DFT results

| Compound | Space group | Functional | Remark | Result |
|---|---|---|---|---|
| K$_{3}$NbO(HF$_{2}$)F$_{5}$ | C2/c | DFT (r2SCAN) | has imaginary modes | high-frequency dielectric constant ε$_{∞}$ 2.07; n 1.44; optical anisotropy Δn 0.047; R (below E$_{g}$) 0.032; α$_{e}$ 13.0 Å³ per formula unit; highest polar LO phonon frequency 1709 cm^-1 |
| Zn$_{3}$GaRhO$_{6}$ | R3m | DFT (r2SCAN) | - | largest phonon frequency in the Brillouin zone 718 cm^-1; highest zone-center longitudinal optical phonon frequency 673 cm^-1; phonon band center 359 cm^-1; Debye characteristic temperature from the first moment of the phonon spectrum 688 K; widest gap in the phonon density of states 0 cm^-1; energy of zero-point lattice vibrations 66.7 meV/atom |